DFT results

GGA-PBE run on Ba3Ag2AuSb3 (Cmcm) finished: volume per atom = 32.1 Å³/atom
GGA-PBE run on NdCu2O4 (C2/c) finished: volume per atom = 11.9 Å³/atom